Calculated properties

Within r2SCAN+rVV10, a ferroelectric o-phase (Pca21) ZrO2 (001) layer between two grounded Ir (110) contacts (8 cation planes thick, fcc Ir strained to fit the film, abrupt single-domain model, polarization counted from cubic fluorite, polarized from bottom to top, with one O moved from the film's outermost layer into the electrode at the bottom interface, one per 80 Å², neutral cell) (remark: not checked against measurements) is found to have a distance from the emptied site to the nearest Zr (after relaxation) of 2.28 Å, a distance from the emptied site to the nearest O (after relaxation) of 2.55 Å, a distance from the emptied site to the nearest Ir (after relaxation) of 1.70 Å and a distance from the moved O to the nearest Ir (after relaxation) of 1.99 Å.